With HSE06, we obtain for the (001) surface plane of monoclinic RhPt2Bi4 (C2/m) (6.1 Å film) a work function Φ of 4.0 eV.
Calculations on orthorhombic Ba4AsBr5 (Immm) with PBEsol yield a bulk modulus of 23 GPa.
Calculations on the (101) surface of Y2ScTe2 (P4/mbm) (12.4 Å film) with r²SCAN+SOC yield an average DOS within approximately ±0.2 eV of the Fermi level of 0.932 states/eV per atom.
Calculations on K4AuCuAsP (Cm) with MS1 yield a ΔH_f of -0.5 eV atom⁻¹.
With PBEsol, we obtain for the (001) surface plane of orthorhombic UWC2 (Pnma) (16.5 Å film) a surface formation energy of 3.4 J/m^2.
With r²SCAN, we obtain for the (010) surface of Ca7Pd2Au2 (Imm2) (22.9 Å film) a surface formation energy of 0.7 J/m^2.
With PBEsol, we obtain for monoclinic Lu4Te3S4 (C2/m) a ΔH_f of -1.6 eV atom⁻¹.
With rev-vdW-DF2, we obtain for YCu3Al2 (P6/mmm) an average DOS within approximately ±0.4 eV of the Fermi level of 0.460 states/eV per atom.
With r²SCAN+rVV10, we obtain for Li-site Cr in rhombohedral LiLa2FeO6 (R-3) (1 in 4) (remark: not the ground state) a theoretical maximum gap around the Fermi energy of 0.378 eV and a theoretical occupied-unoccupied gap of 0.000 eV.
Calculations on a neutral Pt-on-Ni antisite (site 2 of 3) in PtNi3O6 (R3) (40-atom cell) with r²SCAN50 yield a theoretical maximum gap around the Fermi energy of 3.458 eV, a theoretical occupied-unoccupied gap of 3.458 eV, a total magnetization of the cell of 4 μB and a maximum atom-resolved spin moment of 1.821 μB.
Calculations on the (010) surface of CaAgGe2 (P21/m) (8.5 Å film) with HSE06 yield an average DOS within approximately ±0.2 eV of the Fermi level of 0.387 states/eV per atom.
With PBEsol, we obtain for the (110) surface of Sn4GeTe5 (I4) (13.9 Å film) a surface formation energy of 0.3 J/m^2.